First-principles data

Q: What does DFT (r2SCAN) give for CaLaNi2Pt6B2 (space group Cmmm)?
A: The incompressibility is 171 GPa.

Task: estimate the DFT (r2SCAN) result for Rb3CuCd2F9 (space group C2/m).
Answer: electron effective mass along b 4.0 m₀ and effective electron mass at 18° to the [101] direction 8.1 m₀

Q: What does hybrid DFT (HSE06) give for AgMnCl3 (space group R-3)?
A: The calculated band-gap energy is 4.03 eV.

Q: What does r2SCAN+rVV10 give for ZrSnTe3 (space group Pnma)?
A: The electron effective mass along b is 0.19 m₀, the me* along a is 3.9 m₀ and the me*[001] is 5.0 m₀.

Task: estimate the DFT (r2SCAN) result for SrIrF6 (space group Fm-3m).
Answer: density of states effective mass for electrons 6.6 m₀, effective density of states for electrons at T = 300 K 4.2e+20 per cm³, energy distance to the next-lowest conduction band with the same spin orientation 2.85 eV, separation between the spin-up and spin-down conduction band minima 2.67 eV, mh 9.9 m₀ and density of states effective mass of holes 14 m₀

Q: What does DFT (r2SCAN) give for ErYO2Se (space group P3m1)?
A: The shortest Er–O bond length is 2.24 Å, the shortest Y–O bond length is 2.27 Å and the shortest Er–Se bond length is 2.95 Å.

Task: estimate the hybrid DFT (HSE06) result for AgRuF7 (space group P2_1/c).
Answer: calculated band-gap energy 2.67 eV

Task: estimate the DFT (r2SCAN) result for AgZrSnS4 (space group Imma).
Answer: bulk resistivity times mean free path along the axis where the product is largest 47.6 ×10⁻¹⁶ Ω m²